First-principles data

Al6 N8 Si1 Zn1 (P-42m, #111) by r²SCAN => calculated density 3.663 g/cm³, mean nearest-neighbour distance 1.833 angstrom, unit cell dimension a 4.385 angstrom, lattice parameter c 8.664 angstrom, average of the 4 shortest interatomic distances from the Al site 1.893 angstrom
Mg1 S3 Se2 Zn4 (R3m, #160) by r²SCAN => calculated density 4.186 g/cm³, mean nearest-neighbour distance 2.380 angstrom, unit cell dimension a 3.917 angstrom, lattice parameter c 48.35 angstrom, average of the 4 shortest interatomic distances from the Mg site 2.478 angstrom
Ag3 Br3 Fr2 I2 (C2/m, #12) by r²SCAN => calculated density 5.625 g/cm³, mean nearest-neighbour distance 2.949 angstrom, unit cell dimension a 16.37 angstrom, b-axis length 4.886 angstrom, lattice parameter c 10.33 angstrom, angle between the a and c axes of the conventional cell 115.5 °
TiS2 (C2/m) by r²SCAN => calculated density 3.193 g/cm³, mean nearest-neighbour distance 2.380 angstrom, unit cell dimension a 18.01 angstrom, b-axis length 3.428 angstrom, lattice parameter c 5.660 angstrom, angle between the a and c axes of the conventional cell 90.80 °; vs experiment: TiS2 (P-3m1): density = 3.28 g/cm³
Pt2 W1 (Immm, #71) by PBEsol => calculated density 21.22 g/cm³, mean nearest-neighbour distance 2.718 angstrom, unit cell dimension a 2.763 angstrom, b-axis length 3.933 angstrom, lattice parameter c 8.263 angstrom, average of the 12 shortest interatomic distances from the Pt site 2.769 angstrom
TiMoGeC3 (P3m1) by r²SCAN => calculated density 5.525 g/cm³, mean nearest-neighbour distance 2.006 angstrom, unit cell dimension a 3.345 angstrom, average of the 4 shortest interatomic distances from the Ge site 2.023 angstrom
Ca2TeI2 (R-3m) by r2SCAN+rVV10 => calculated density 4.154 g/cm³, mean nearest-neighbour distance 3.137 angstrom, unit cell dimension a 4.478 angstrom, lattice parameter c 31.88 angstrom, average of the 6 shortest interatomic distances from the Ca site 3.151 angstrom
Al1 Pt3 (I4/mcm, #140) by r²SCAN => calculated density 17.23 g/cm³, mean nearest-neighbour distance 2.598 angstrom, unit cell dimension a 5.471 angstrom, lattice parameter c 7.885 angstrom, mean first-shell distance ⟨R⟩ for the Pt site 2.796 angstrom; vs experiment: Al1 Pt3 (phase not stated): density = 17.453 g/cm³ (X-ray)
Cd1 Mg1 S1 Se2 Zn1 (Cc, #9) by HSE06 => calculated density 4.368 g/cm³, mean nearest-neighbour distance 2.444 angstrom, unit cell dimension a 12.39 angstrom, b-axis length 7.152 angstrom, lattice parameter c 6.728 angstrom, angle between the a and c axes of the conventional cell 90.20 °
Ni1 Pt2 Si6 (P-3m1, #164) by r²SCAN => calculated density 7.567 g/cm³, mean nearest-neighbour distance 2.397 angstrom, unit cell dimension a 3.994 angstrom, lattice parameter c 9.805 angstrom, average of the 8 shortest interatomic distances from the Pt site 2.482 angstrom
Al1 Co1 Li1 V1 (F-43m, #216), -1.2% (001) biaxial strain by HSE06 => calculated density 5.268 g/cm³, mean nearest-neighbour distance 2.451 angstrom, shortest Co–neighbor distance in the first coordination shell 2.451 angstrom, distance from Co to its farthest first-shell neighbor 2.451 angstrom, perpendicular strain ε⊥ along the (001) normal 0.911 %
Br5 Cl1 Cs1 Li1 Sn1 (P1, #1) by HSE06 => calculated density 3.400 g/cm³, mean nearest-neighbour distance 2.668 angstrom, unit cell dimension a 6.883 angstrom, b-axis length 6.917 angstrom, lattice parameter c 8.125 angstrom, average distance between Cl and its 2 nearest neighbours 2.504 angstrom
Ag1 Rb1 Se1 (P6_3/mmc, #194) by HSE06 => calculated density 4.964 g/cm³, mean nearest-neighbour distance 2.976 angstrom, unit cell dimension a 4.575 angstrom, lattice parameter c 10.05 angstrom, average of the 3 shortest interatomic distances from the Se site 2.641 angstrom
Al2 Pt1 W1 (P4/mmm, #123) by PBEsol => calculated density 12.42 g/cm³, mean nearest-neighbour distance 2.660 angstrom, unit cell dimension a 4.411 angstrom, lattice parameter c 2.975 angstrom, average of the 8 shortest interatomic distances from the W site 2.660 angstrom
Cu4 La1 Zn1 (F-43m, #216) by r²SCAN => calculated density 8.110 g/cm³, mean nearest-neighbour distance 2.664 angstrom, unit cell dimension a 7.214 angstrom, average of the 16 shortest interatomic distances from the Zn site 3.020 angstrom
Sc2Ga2InN5 (Immm) by HSE06 => calculated density 6.340 g/cm³, mean nearest-neighbour distance 2.158 angstrom, unit cell dimension a 3.132 angstrom, b-axis length 4.469 angstrom, lattice parameter c 15.50 angstrom, average distance between Sc and its 6 nearest neighbours 2.216 angstrom
lithium tetrachlorozincate (P-42m, #111) by r²SCAN => calculated density 2.307 g/cm³, mean nearest-neighbour distance 2.305 angstrom, unit cell dimension a 5.521 angstrom, lattice parameter c 5.219 angstrom, average distance between Cl and its 3 nearest neighbours 2.339 angstrom
cubic hafnium(IV) nitride, uniaxial [110] strain of +3% by r²SCAN => calculated density 12.83 g/cm³, mean nearest-neighbour distance 2.168 angstrom, shortest Hf–neighbor distance in the first coordination shell 2.161 angstrom, distance from Hf to its farthest first-shell neighbor 2.641 angstrom, avg. transverse strain εT -0.757 %; vs experiment: unstrained Hf3N4 (cubic (c-Hf3N4), I-43d): density = 13.06 g/cm³
Hf2N2Te (Immm) by HSE06 => calculated density 9.015 g/cm³, mean nearest-neighbour distance 2.291 angstrom, unit cell dimension a 3.677 angstrom, b-axis length 4.089 angstrom, lattice parameter c 12.56 angstrom, average of the 4 shortest interatomic distances from the Te site 2.955 angstrom
Br2 H4 Mo1 Rb2 (I4/mmm, #139) by r²SCAN => calculated density 3.494 g/cm³, mean nearest-neighbour distance 2.310 angstrom, unit cell dimension a 6.895 angstrom, lattice parameter c 8.610 angstrom, mean first-shell distance ⟨R⟩ for the H site 1.835 angstrom
cesium niobate (P4mm, #99) by HSE06 => calculated density 5.024 g/cm³, mean nearest-neighbour distance 2.109 angstrom, unit cell dimension a 3.814 angstrom, lattice parameter c 6.223 angstrom, average of the 12 shortest interatomic distances from the Cs site 3.337 angstrom
Ag1 As1 Ba1 O4 (Cmcm, #63) by r²SCAN => calculated density 5.414 g/cm³, mean nearest-neighbour distance 1.921 angstrom, unit cell dimension a 6.500 angstrom, b-axis length 9.978 angstrom, lattice parameter c 7.266 angstrom, average of the 6 shortest interatomic distances from the Ba site 2.648 angstrom
LiLuAg2P2 (P-3m1) by HSE06 => calculated density 7.390 g/cm³, mean nearest-neighbour distance 2.621 angstrom, unit cell dimension a 4.204 angstrom, lattice parameter c 6.748 angstrom, average of the 6 shortest interatomic distances from the Lu site 2.872 angstrom
BaAu2HfSe3S (P1) by PBEsol => calculated density 7.594 g/cm³, mean nearest-neighbour distance 2.525 angstrom, unit cell dimension a 6.267 angstrom, b-axis length 6.592 angstrom, lattice parameter c 6.653 angstrom, mean first-shell distance ⟨R⟩ for the Au site 2.824 angstrom
ZrAl2Ge (I4/mmm) by r²SCAN => calculated density 5.237 g/cm³, mean nearest-neighbour distance 2.747 angstrom, unit cell dimension a 3.885 angstrom, lattice parameter c 9.152 angstrom, average of the 12 shortest interatomic distances from the Ge site 2.917 angstrom
Cu1 Mg1 Y2 (P4/mmm, #123) by r²SCAN => calculated density 4.517 g/cm³, mean nearest-neighbour distance 3.088 angstrom, unit cell dimension a 3.520 angstrom, lattice parameter c 7.885 angstrom, average of the 8 shortest interatomic distances from the Cu site 2.992 angstrom
W2SnSeS4Te (Cm) by r2SCAN+rVV10 => calculated density 6.867 g/cm³, mean nearest-neighbour distance 2.488 angstrom, unit cell dimension a 17.14 angstrom, b-axis length 3.361 angstrom, lattice parameter c 7.264 angstrom, angle between the a and c axes of the conventional cell 108.3 °
Hg1 Mg4 S2 Te3 (R3m, #160) by r²SCAN => calculated density 4.207 g/cm³, mean nearest-neighbour distance 2.601 angstrom, unit cell dimension a 4.360 angstrom, lattice parameter c 53.57 angstrom, average of the 4 shortest interatomic distances from the Mg site 2.654 angstrom
Cd5 Mg1 Se6 (C222, #21) by r²SCAN => calculated density 5.166 g/cm³, mean nearest-neighbour distance 2.622 angstrom, unit cell dimension a 6.103 angstrom, b-axis length 18.30 angstrom, lattice parameter c 6.102 angstrom, average of the 4 shortest interatomic distances from the Se site 2.642 angstrom
Lu2ZrO5 (C2/c) by HSE06 => calculated density 7.879 g/cm³, mean nearest-neighbour distance 2.103 angstrom, unit cell dimension a 11.45 angstrom, b-axis length 5.474 angstrom, lattice parameter c 7.594 angstrom, angle between the a and c axes of the conventional cell 112.6 °
L12 MnNi3 (Pm-3m), +0.8% biaxial strain in the (001) plane by r²SCAN => calculated density 8.529 g/cm³, mean nearest-neighbour distance 2.508 angstrom, shortest Ni–neighbor distance in the first coordination shell 2.508 angstrom, distance from Ni to its farthest first-shell neighbor 2.529 angstrom, perpendicular strain ε⊥ along the (001) normal -0.887 %
Cu1 In1 Mg1 S2 Te1 (Cm, #8) by r²SCAN => calculated density 4.423 g/cm³, mean nearest-neighbour distance 2.414 angstrom, unit cell dimension a 13.56 angstrom, b-axis length 4.132 angstrom, lattice parameter c 5.838 angstrom, angle between the a and c axes of the conventional cell 115.1 °